{"formula": "In2Ga5N6Sb", "sg": "R3m", "xc": "PET-OMat-S (machine-learned potential)", "lowest optical-branch frequency at the BZ center (negative for an imaginary mode) [1/cm]": 21.84}
{"formula": "Ba2Rh2Zn", "sg": "R-3m", "xc": "DFT-PBEsol", "E_f [eV/atom]": -0.24}
{"formula": "Pb2ZrO2Se2", "sg": "I4/mmm", "case": "ε = +3% along [110], all other strain components zero", "xc": "SOGGA", "directional harmonic mean hole mass ⟨1/m_h*⟩⁻¹ [m₀]": 0.270, "strain energy per atom [meV atom⁻¹]": 11.92, "applied uniaxial stress (σ > 0 for tension) [GPa]": 6.415}
{"formula": "Y8Pd", "sg": "P-62m", "xc": "TASK", "N(E) within ~0.2 eV of E_F [states/eV per atom]": 1.135}
{"formula": "CdPb4S5", "sg": "I4/mmm", "case": "uniaxial strain ε = -2% along [100]", "xc": "GW (G₀W₀@HSE06)", "theoretical smallest direct gap [eV]": 1.358}
{"formula": "CsCaSbCl6", "sg": "P312", "case": "+0.5% (0001) biaxial strain", "xc": "MGGAC", "strong-absorption onset (α = 10 μm⁻¹) [eV]": 4.189, "optical reflectivity at a wavelength of 589 nm [%]": 7.685, "refractive index at 589 nm": 1.767, "absorption index k at 589 nm": 0.000, "refractive index at 193 nm": 2.029, "absorption index k at 193 nm": 0.642}
{"formula": "Rh3Al3Si", "sg": "R-3m", "xc": "DFT-r2SCAN", "incompressibility [GPa]": 186}
{"formula": "Pb4SnS4Te", "sg": "I4mm", "case": "ε = +1% along [100], all other strain components zero", "xc": "DFT-HSE06", "theoretical band-gap energy [eV]": 0.86}
{"formula": "CoRhCl6", "sg": "R-3", "case": "external pressure of 12 GPa", "xc": "DFT-r2SCAN", "lattice parameter along the a axis [Å]": 5.459, "lattice parameter c [Å]": 15.31, "theoretical density [g/cm³]": 4.724, "average distance from each atom to its closest neighbor [Å]": 2.212, "shortest bond length from Co to its first coordination sphere [Å]": 2.199, "maximum first-shell Co–neighbour separation r_max [Å]": 2.199}
{"formula": "Rb3KIn4Sb4H4", "sg": "R3m", "xc": "optB88-vdW", "remark": "doubtful", "directional harmonic mean hole mass ⟨1/m_h*⟩⁻¹ [m₀]": 0.112}
{"formula": "MgLaAgPb2", "sg": "I-4m2", "xc": "optB88-vdW", "E_f [eV/atom]": -0.26}
{"formula": "MnAl2Ge", "sg": "Cmcm", "xc": "SCAN+rVV10", "N(E) within ~0.2 eV of E_F [states/eV per atom]": 0.216, "DOS spin polarization near E_F [%]": 30.90, "maximum local spin moment [μB]": 1.039}
{"formula": "ScVTa2O8", "sg": "P2", "case": "-3% (001) biaxial strain", "xc": "DFT-PBEsol", "V/N [A^3/atom]": 10.8}
{"formula": "CsCl-type PdAl", "case": "ε = +1% along [111], all other strain components zero", "xc": "EAM (force field)", "strain energy per atom [meV atom⁻¹]": 0.689, "applied uniaxial stress (σ > 0 for tension) [GPa]": 1.371}
{"formula": "Ca3MgGe4O12", "sg": "Pm", "xc": "rigid-ion Morse (force field)", "remark": "without LO-TO splitting", "highest Γ-point phonon frequency [1/cm]": 952}
{"formula": "C6H14N2O10", "sg": "P-1", "xc": "r2SCAN+D4", "remark": "doubtful", "directional harmonic mean hole mass ⟨1/m_h*⟩⁻¹ [m₀]": 2.697}
{"formula": "C2H9N4O4Bi", "sg": "Cc", "xc": "rVV10", "V/N [A^3/atom]": 9.6}
{"formula": "Ti3Co2Cu2", "sg": "I4/mmm", "case": "external pressure of 12 GPa", "xc": "MACE-MPA-0 (machine-learned potential)", "V/N [A^3/atom]": 12.8}
{"formula": "ZrFeSi", "sg": "P4/nmm", "xc": "r2SCAN+rVV10", "N(E) within ~0.2 eV of E_F [states/eV per atom]": 0.454}
{"formula": "Sr2IrPt3Al4", "sg": "P-4m2", "xc": "r2SCAN+SOC", "E_f [eV/atom]": -0.99}
{"formula": "Pb2HgZn2Te5", "sg": "R3m", "case": "in the unit cell of Cd2HgZn2Te5", "xc": "HSE12", "theoretical band-gap energy [eV]": 0.74}
{"formula": "NiCo2TiO6", "sg": "R3", "xc": "DFT-HSE06", "theoretical band-gap energy [eV]": 2.97}
{"formula": "Na2CuCl3", "sg": "I4/mmm", "xc": "DFT-PBEsol", "E_f [eV/atom]": -1.27}
{"formula": "C3I3N3", "sg": "R-3c", "xc": "rVV10", "incompressibility [GPa]": 18}